{"compound": "Hf2Ti2N3", "space_group": "C2/m", "method": "r²SCAN+rVV10", "r2SCAN+rVV10 work of adhesion W_ad with Cu(111) [J/m²]": 2.46, "excess energy per unit area of the interface with copper (111) at the r²SCAN+rVV10 level [J/m²]": 1.38, "wetting ratio W_ad/2γ with Cu(111) (r²SCAN+rVV10)": 0.66}
{"compound": "Sc3Ga4", "space_group": "Immm", "system": "partner: Cu(111), face: (1 0 0)", "method": "r²SCAN+rVV10", "r2SCAN+rVV10 work of adhesion W_ad with Cu(111) [J/m²]": 2.68, "wetting ratio W_ad/2γ with Cu(111) (r²SCAN+rVV10)": 0.72, "excess energy per unit area of the interface with copper (111) at the r²SCAN+rVV10 level [J/m²]": 0.73}
{"compound": "BaNi2Si2", "space_group": "Cmcm", "method": "r²SCAN+rVV10", "r2SCAN+rVV10 work of adhesion W_ad with Cu(111) [J/m²]": 1.03, "excess energy per unit area of the interface with copper (111) at the r²SCAN+rVV10 level [J/m²]": 1.85, "wetting ratio W_ad/2γ with Cu(111) (r²SCAN+rVV10)": 0.28}
{"compound": "Ti8ON3", "space_group": "Immm", "system": "partner: Cu(111)", "method": "r²SCAN+rVV10", "r2SCAN+rVV10 work of adhesion W_ad with Cu(111) [J/m²]": 3.38}
{"compound": "Ir2ZnSi", "space_group": "P4/mmm", "method": "r²SCAN+rVV10", "r2SCAN+rVV10 work of adhesion W_ad with Cu(111) [J/m²]": 3.21, "excess energy per unit area of the interface with copper (111) at the r²SCAN+rVV10 level [J/m²]": 0.57, "wetting ratio W_ad/2γ with Cu(111) (r²SCAN+rVV10)": 0.863}
{"compound": "ScZrN2", "space_group": "R-3m", "system": "partner: Cu(111)", "method": "r²SCAN+rVV10", "r2SCAN+rVV10 work of adhesion W_ad with Cu(111) [J/m²]": 1.88, "wetting ratio W_ad/2γ with Cu(111) (r²SCAN+rVV10)": 0.50, "excess energy per unit area of the interface with copper (111) at the r²SCAN+rVV10 level [J/m²]": 1.77}